We ran r2SCAN+rVV10 with HSE06 band edges on the monoclinic Al2O3(100)/BeTe(110) interface and found that its Ev(Al2O3) - Ev(BeTe) is -3.68 eV and its Ec(Al2O3) - Ec(BeTe) is 0.577 eV.
We ran r2SCAN+rVV10 with HSE06 band edges on the Li2Te(110)/HgCdTe2(100) [zincblende (110)] interface and found that its Ev(Li2Te) - Ev(HgCdTe2) is -0.657 eV and its Ec(Li2Te) - Ec(HgCdTe2) is 1.83 eV.